| Compound | Symmetry | Method | Elastic stiffness constant C44 [GPa] | ν (Hill average) | Polycrystalline longitudinal sound velocity [km s⁻¹] | Speed of sound (shear waves, polycrystal) [km s⁻¹] | Elastic Debye temperature θD [K] |
|---|---|---|---|---|---|---|---|
| tetragonal Mg6CuGa | I4/mmm | SevenNet-0 (machine-learned potential) | 15.03 | 0.389 | 4.606 | 1.964 | 243.4 |
| tetragonal V4CrFe | P4/mmm | PET-OMat-S (machine-learned potential) | 50.47 | 0.356 | 6.419 | 3.034 | 438.1 |
| Ba3Au2Hg2As4 | P-3m1 | DFT-HSE06 | 18.24 | 0.276 | 3.286 | 1.829 | 200.6 |
| tetragonal Y2RuMg | P4/mmm | MACE-MPA-0 (machine-learned potential) | 33.93 | 0.237 | 3.811 | 2.237 | 255.6 |